Calculated properties

Al₂Co (No. 164); PET-OMat-S (machine-learned potential); B0: 116 GPa